Simulation summary

1. Ca3GeN in Pm-3m, (210) surface, ending in half a plane of Ca2N over CaGe: r2SCAN E_vac − E_F 2.4 eV
2. Cu2Zn0.5Mn0.5SiS4 in #31, random-alloy phase: r2SCAN heat of formation -0.7 eV/atom
3. Ge(TeO3)2 in #14, F_{O}, 4e (0.27, 0.71, 0.59), under optimal growth conditions for forming this defect: r²SCAN with HSE06 band edges E_form at the VBM (q = +1) -1.98 eV, E_form at the VBM (q = 0) 1.21 eV, E_form at the VBM (q = -1) 5.29 eV
4. NbBO4(101) slab in #141, terminated by BO over O: r2SCAN Δz of surface O (positive away from the slab center) -0.01 Å, Δz of surface B (positive away from the slab center) -0.36 Å